{"compound": "(111) surface of TiN with a full NH overlayer where the next nitrogen layer would lie", "system": "I atom (no bond to the surface; accepting 3 H bonds from N; one of 2 alike) of reacted SiH2I2 (split into SiH2 (on N) and 2 × I (with no bond to the surface)), coverage 1.08 per nm²", "method": "r²SCAN on r²SCAN+rVV10 geometries", "remark": "an idealized termination; other products may be lower", "ground-state Bader charge of I [e]": -0.57}
{"compound": "clean Cu(111) surface", "system": "I atom (bonded to C, and to 3 Cu of the surface) of intact adsorbed CF3I, coverage 1.14 per nm²", "method": "r²SCAN on r²SCAN+rVV10 geometries", "ground-state Bader charge of I [e]": 0.06, "atoms-in-molecules (AIM) charge on I with the core vacancy present and its charge counted [e]": 0.21, "ΔN_Bader of the adsorbate (core-hole state minus ground state, overestimates charge transfer)": 0.90}